DFT results

1. Hf10NbAlSb4 (I422, tetragonal): r²SCAN interband ε2 (0.5 eV) 76, interband ε2 (0.75 eV) 39, interband ε2 (1 eV) 32, interband ε2 (1.25 eV) 28, interband ε2 (1.5 eV) 22, interband ε2 (2 eV) 20
2. CaPd2Sb (Pnma, orthorhombic): r²SCAN resistivity times mean free path along worst axis 51.1 ×10⁻¹⁶ Ω m²